Formula, Space group, System, Functional, Remark, Cleavage energy Ecl [J m-2]
CdSn5O6, Pmm2, "nanosheet, 2-layer-thick film", rVV10, -, 0.6
Hf3S4Se2, Cm, "nanosheet, 2-layer-thick film", MACE-MPA-0+D3(BJ) (machine-learned potential), -, 0.4
β-GaS, P63/mmc, "nanosheet, 2-layer-thick film", PBE+D3(BJ), -, 0.3
BN, Fmm2, "nanosheet, 3-layer-thick film", optB88-vdW, -, 0.5
2H-WSSe, P63mc, "sheet, 4 layers", PBE+D3(BJ), -, 0.7
W2MoS4Se2, Cm, "nanosheet, 2-layer-thick film", PET-MAD-S 1.6+D3(BJ) (machine-learned potential), -, 0.5
SnGeSb4Te8, Cm, "sheet, 2 layers", MACE-MPA-0+D3(BJ) (machine-learned potential), -, 0.5
ordered InSe0.5S0.5, R3m, "nanosheet, 2-layer-thick film", LDA, -, 0.2
MoO3-II, P21/m, "sheet, 1 layer", LDA, -, 0.5
Hf3ZrSe8, C2/m, "sheet, 1 layer", rev-vdW-DF2, -, 0.3
4H-SnS2, -, "nanosheet, 2-layer-thick film", CHGNet 0.3.0+D3(BJ) (machine-learned potential), -, 0.4
CdCl2, R-3m, "nanosheet, 1L", r2SCAN+D3(BJ), -, 0.2
BiSbSe2Te, C2/m, "sheet, 2 layers", PBE+D3(BJ), -, 0.4
Sb2Se2Te, R3m, "nanosheet, 2-layer-thick film", PBE+D3(BJ), -, 0.5
ordered Hf0.5Zr0.5S2, C2/m, "nanosheet, 1L", LDA, -, 0.3
ordered GaTe0.5Se0.5, R3m, "nanosheet, 2-layer-thick film", r2SCAN+D3(BJ), -, 0.3
CdI2-type MgI2, -, "nanosheet, 3-layer-thick film", r2SCAN+D3(BJ), -, 0.2
InGaSe2, P63mc, "sheet, 2 layers", PBE+D3(BJ), -, 0.3
2H-LaBr2, P63/mmc, "sheet, 2 layers", PBE+D3(BJ), -, 0.3
GeBiSbTe4, R3m, "nanosheet, 2-layer-thick film", LDA, doubtful: it includes the strain energy of another functional's geometry, 0.3
Ti2CO2, I-4m2, "sheet, 3 layers", MACE-MPA-0+D3(BJ) (machine-learned potential), -, 1.0
tetragonal PbO, -, "nanosheet, 1L", rev-vdW-DF2, -, 0.3
HfTe5, Cmcm, "nanosheet, 2-layer-thick film", PBE+D3(BJ), doubtful, 0.4
ZrNBr, Pmmn, "sheet, 2 layers", MACE-MPA-0+D3(BJ) (machine-learned potential), -, 0.2